Computed values

face-centred cubic Rh(111) contact with a 7-atomic-layer rocksalt-structure TaN(111) interlayer, Ta-terminated, bottom-up layer order, 4:3:4 surface meshes in the common cell, largest strain 0.1%, in-plane misorientation of close-packed rows 30° between layers 1 and 2 and 30° between layers 2 and 3, crystal axes of the two leads aligned by r2SCAN (remark: an idealized interface) -> interlayer spacing (between the lower Rh and the TaN) 2.16 Å, shortest Rh-N distance (between the lower Rh and the TaN) 3.53 Å, shortest Rh-Ta distance (between the lower Rh and the TaN) 2.41 Å
the C54 TiSi2(001) / one sheet of h-BN / C54 TiSi2(001) junction, listed from the bottom up, matched at 1:4:1 surface cells, strained by up to 2.8%, each crystal's close-packed rows turned from the last one's by 29° then 29°, with a the shortest axis and c the longest, taking the sheet's zigzag rows by r2SCAN+rVV10 (remark: an idealized interface) -> interlayer spacing (between the h-BN and the upper TiSi2) 2.98 Å, shortest B-Si distance (between the h-BN and the upper TiSi2) 3.06 Å, shortest B-Ti distance (between the h-BN and the upper TiSi2) 3.22 Å, shortest N-Si distance (between the h-BN and the upper TiSi2) 3.33 Å, shortest N-Ti distance (between the h-BN and the upper TiSi2) 2.63 Å
bcc Mo(110) / 3 atomic planes of Ta-terminated rock-salt TaN(111) / hcp Ru(0001) junction, bottom-up layer order, 10:9:12 surface meshes in the common cell, largest strain 2.5%, in-plane misorientation of close-packed rows 0° between layers 1 and 2 and 29° between layers 2 and 3 by r2SCAN (remark: an idealized interface) -> interlayer spacing (between the lower Mo and the TaN) 2.31 Å, shortest Mo-N distance (between the lower Mo and the TaN) 3.63 Å, shortest Mo-Ta distance (between the lower Mo and the TaN) 2.72 Å
face-centred cubic Cu(111) contact with a 4-atomic-layer rocksalt-structure TiC(001) interlayer, bottom-up layer order, 5:3:5 surface meshes in the common cell, largest strain 1.8%, in-plane misorientation of close-packed rows 14° between layers 1 and 2 and 14° between layers 2 and 3, crystal axes of the two leads aligned by r2SCAN (remark: an idealized interface) -> interlayer spacing (between the lower Cu and the TiC) 1.96 Å, shortest Cu-C distance (between the lower Cu and the TiC) 1.93 Å, shortest Cu-Ti distance (between the lower Cu and the TiC) 2.75 Å
CsCl-type RhAl(110) / 4 atomic planes of hcp Ru(0001) / CsCl-type RhAl(110) junction, ordered bottom → top, 5:10:5 lateral supercell, strained ≤3.3%, close-packed directions in parallel by r2SCAN (remark: an idealized interface) -> interlayer spacing (between the Ru and the upper RhAl) 2.28 Å, shortest Ru-Al distance (between the Ru and the upper RhAl) 2.57 Å, shortest Ru-Rh distance (between the Ru and the upper RhAl) 2.68 Å
CsCl-type RuAl(110) / 4 atomic planes of hcp Ru(0001) / CsCl-type RuAl(110) junction, ordered bottom → top, 5:10:5 lateral supercell, strained ≤3.2%, close-packed directions in parallel by r2SCAN (remark: an idealized interface) -> interlayer spacing (between the Ru and the upper RuAl) 2.23 Å, shortest Ru-Al distance (between the Ru and the upper RuAl) 2.61 Å, shortest Ru-Ru distance (between the Ru and the upper RuAl) 2.54 Å
bcc Mo(110) / 4 atomic planes of hcp Ti(0001) / bcc W(110) junction, ordered bottom → top, 15:14:15 lateral supercell, strained ≤1.2%, close-packed directions in parallel by r2SCAN (remark: an idealized interface) -> interlayer spacing (between the lower Mo and the Ti) 2.28 Å, shortest Mo-Ti distance (between the lower Mo and the Ti) 2.65 Å
Si-terminated fluorite NiSi2(111) / 4 atomic planes of hcp Ru(0001) / Si-terminated fluorite NiSi2(111) junction, bottom-up layer order, 7:13:7 surface meshes in the common cell, largest strain 2.2%, in-plane misorientation of close-packed rows 5° between layers 1 and 2 and 5° between layers 2 and 3, crystal axes of the two leads aligned by r2SCAN (remark: an idealized interface) -> interlayer spacing (between the lower NiSi2 and the Ru) 1.88 Å, shortest Si-Ru distance (between the lower NiSi2 and the Ru) 2.26 Å, shortest Ni-Ru distance (between the lower NiSi2 and the Ru) 2.76 Å
the bcc Mo(110) / 4 atomic planes of W2N (fcc metal with ordered N in half of its octahedral holes)(001) / bcc Mo(110) junction, listed from the bottom up, matched at 8:3:8 surface cells, strained by up to 2.6%, each crystal's close-packed rows turned from the last one's by 8° then 8° by r2SCAN (remark: an idealized interface; a layer is distorted or partly rebuilt; a lower structure may exist) -> interlayer spacing (between the lower Mo and the W2N) 2.22 Å, shortest Mo-N distance (between the lower Mo and the W2N) 2.11 Å, shortest Mo-W distance (between the lower Mo and the W2N) 2.47 Å
bcc W(001) / 4 atomic planes of rock-salt TiN(001) / bcc W(001) junction, ordered bottom → top, strained ≤2.9%, close-packed directions in parallel by r2SCAN (remark: an idealized interface) -> interlayer spacing (between the TiN and the upper W) 1.98 Å, shortest N-W distance (between the TiN and the upper W) 2.04 Å, shortest Ti-W distance (between the TiN and the upper W) 2.91 Å
hcp Ru(0001) / B32 LiAl(110) junction, sequence from the lowest layer up, 14:3 near-coincidence of surface cells, strains within 2.2%, 4° rotation between one crystal's close-packed rows and the next's by r2SCAN (remark: an idealized interface; a lower structure may exist) -> interlayer spacing (between the lower Ru and the upper LiAl) 2.14 Å, shortest Ru-Li distance (between the lower Ru and the upper LiAl) 2.61 Å, shortest Ru-Al distance (between the lower Ru and the upper LiAl) 2.52 Å
(111)-oriented fcc Ag/fcc Cu bimetallic interface, sequence from the lowest layer up, 3:4 near-coincidence of surface cells, strains within 0.3%, 30° rotation between one crystal's close-packed rows and the next's by r2SCAN (remark: an idealized interface) -> interlayer spacing (between the lower Ag and the upper Cu) 2.35 Å, shortest Ag-Cu distance (between the lower Ag and the upper Cu) 2.51 Å